Simulation summary

compound; space group; case; functional; remark; local p-channel spin population (PAW-sphere projection) [electrons]
monoclinic HfO2; -; Si_Hf–O_i, charge -1, spin 1/2, about C1 symmetry, nucleus: O with 1 O at 1.98 Å and 3 Hf at 2.14 to 2.16 Å, with the most spin; DFT-HSE06; this charge is never the stable one; 0.403
α-quartz SiO2; P3_221; As_Si–F_O, charge +1, spin 1/2, about C1 symmetry, nucleus: O with 2 Si at 1.61 to 1.63 Å, 3.13 Å from the atom with the most spin; DFT-HSE06; this charge is never the stable one; 0.006
monoclinic ZrO2; P2_1/c; Cu_Zr center, charge -2, spin 1/2, about C1 symmetry, nucleus: O with 1 Cu at 2.10 Å and 3 Zr at 2.14 to 2.26 Å, 2.1 Å from the atom with the most spin; DFT-HSE06; -; 0.055
InGaZnO4; P2/m; Zn on In's site, Ga and Zn ordered in rows, charge +1, spin 1, on the In site with 6 O at a mean 2.19 Å, about Cs symmetry, nucleus: O with 2 Zn at 2.06 to 2.09 Å and 2 In at 2.19 to 2.24 Å, with the most spin, mean of 2 alike; DFT-HSE06; -; 0.400
sapphire (Al2O3); -; Ge_Al–H_i, charge +1, spin 1/2, about C1 symmetry, nucleus: O with 3 Al at 1.87 to 1.94 Å and 1 Ge at 2.14 Å, 2.14 Å from the atom with the most spin; DFT-HSE06; this charge is never the stable one; 0.064
antiferrodistortive SrTiO3; -; V_Ti center, charge -3, spin 1/2, about C1 symmetry, nucleus: O with 2 Ti at 1.97 to 2.07 Å and 3 Sr at 2.70 to 2.80 Å, 2.33 Å from the atom with the most spin; DFT-HSE06; "this charge is never the stable one; some of the distortion may be the host's own"; 0.236
wurtzite ZnO; -; Ag_Zn center, charge +1, spin 1, about Cs symmetry, nucleus: O with 3 Zn at 2.02 Å and 1 Ag at 2.13 Å, 2.13 Å from the atom with the most spin, mean of 2 alike; DFT-HSE06; -; 0.350
β-Si3N4; P63/m; C on N's site next to a vacancy of N, charge -1, spin 1/2, on the N site with 3 Si at a mean 1.73 Å and the N site with 3 Si at a mean 1.74 Å, about Cs symmetry, nucleus: N with 3 Si at 1.72 to 1.77 Å, 4.22 Å from the atom with the most spin, mean of 2 alike; DFT-HSE06; -; 0.014
bixbyite In2O3; Ia-3; interstitial O, charge -1, spin 1/2, about C1 symmetry, nucleus: O with 4 In at 2.15 to 2.43 Å and 1 O at 2.23 Å, part of the defect and with the most spin; DFT-HSE06; this charge is never the stable one; 0.561
ordered Hf0.5Zr0.5O2; Pc; Ga_Hf center, polar orthorhombic phase, Hf and Zr in alternate (001) planes, charge +1, spin 1, about C1 symmetry, nucleus: O with 1 Ga at 1.95 Å and 2 Zr at 2.05 to 2.20 Å, 2.73 Å from the atom with the most spin; DFT-HSE06; a lower, rearranged state exists; 0.036